Computed values

## Mg₆CuZn (I4/mmm)
r²SCAN results
interband ε2 (3 eV): 3.2
interband ε2 (5 eV): 1.2

## UCo₆Ge₆ (P6/mmm)
r²SCAN results
interband ε2 (3 eV): 15
interband ε2 (5 eV): 14

## Cu₂NiSi (I-4m2)
r²SCAN results
interband ε2 (3 eV): 11
interband ε2 (5 eV): 7.5

## CaHfZnSb₃ (P2₁/m)
r²SCAN+rVV10 results
interband ε2 (0.5 eV): 20
interband ε2 (0.75 eV): 12
interband ε2 (1 eV): 15
interband ε2 (1.25 eV): 16
interband ε2 (1.5 eV): 13
interband ε2 (2 eV): 13

## Ca₃Pd₇Zn₂ (R-3m)
r²SCAN results
interband ε2 (0.5 eV): 75
interband ε2 (0.75 eV): 38
interband ε2 (1 eV): 34
interband ε2 (1.25 eV): 33
interband ε2 (1.5 eV): 28
interband ε2 (2 eV): 17

## HfCoZn (Cmcm)
r²SCAN results
interband ε2 (0.5 eV): 41
interband ε2 (0.75 eV): 28
interband ε2 (1 eV): 27
interband ε2 (1.25 eV): 23
interband ε2 (1.5 eV): 21
interband ε2 (2 eV): 23

## Mg₂RhAu₄ (I4/mmm)
r²SCAN results
interband ε2 (0.5 eV): 54
interband ε2 (0.75 eV): 33
interband ε2 (1 eV): 30
interband ε2 (1.25 eV): 35
interband ε2 (1.5 eV): 30
interband ε2 (2 eV): 16

## Ca₂AgGa₆Sn (P-4m2)
r²SCAN results
interband ε2 (3 eV): 19
interband ε2 (5 eV): 5.7

## TaFeRuPt (Pmmm)
r²SCAN results
interband ε2 (3 eV): 26
interband ε2 (5 eV): 9.8

## NiPd₄Au (Pmmm)
r²SCAN results
interband ε2 (0.5 eV): 82
interband ε2 (0.75 eV): 67
interband ε2 (1 eV): 47
interband ε2 (1.25 eV): 32
interband ε2 (1.5 eV): 26
interband ε2 (2 eV): 19

## Ta₄GeC₂N (P-6m2)
r²SCAN results
interband ε2 (3 eV): 14
interband ε2 (5 eV): 8.9

## NiPtCuIn (F-43m)
r²SCAN results
interband ε2 (3 eV): 8.3
interband ε2 (5 eV): 8.5

## Y₂Pt₄AuGa₃ (P-4m2)
r²SCAN results
interband ε2 (3 eV): 9.0
interband ε2 (5 eV): 7.5

## Sr5Ag4In (P4/mmm)
r²SCAN results
interband ε2 (0.5 eV): 44
interband ε2 (0.75 eV): 25
interband ε2 (1 eV): 13
interband ε2 (1.25 eV): 8.2
interband ε2 (1.5 eV): 5.9
interband ε2 (2 eV): 8.0

## NbNiRuZn (I-4m2)
r²SCAN results
interband ε2 (0.5 eV): 33
interband ε2 (0.75 eV): 34
interband ε2 (1 eV): 26
interband ε2 (1.25 eV): 28
interband ε2 (1.5 eV): 31
interband ε2 (2 eV): 35

## Y4MgRuZn2 (R-3m)
r²SCAN results
interband ε2 (3 eV): 11
interband ε2 (5 eV): 6.5